| crystal | space group | method | optical reflectivity R at 450 nm [%] | optical reflectivity R at 550 nm [%] | optical reflectivity R at 633 nm [%] | optical reflectivity R at 650 nm [%] |
|---|---|---|---|---|---|---|
| Ce7O12 | No. 148 | r2SCAN+U | 17 | 15 | 14 | 14 |
| CaNiCu | No. 8 | DFT (r2SCAN) | 53 | 56 | 56 | 56 |
| Hf2MnPd | No. 225 | DFT (r2SCAN) | 47 | 54 | 56 | 57 |
| Yb3P2S8 | No. 164 | r2SCAN+rVV10 | 15 | 15 | 15 | 16 |
| MgRhZn | Amm2 | DFT (r2SCAN) | 50 | 56 | 59 | 59 |
| TaCo2Zn | No. 225 | DFT (r2SCAN) | 54 | 52 | 50 | 50 |
| Y4Mg3Fe | P4/mmm | DFT (r2SCAN) | 53 | 48 | 50 | 52 |
| Ag2Sn | I4/mmm | DFT (r2SCAN) | 65 | 62 | 62 | 62 |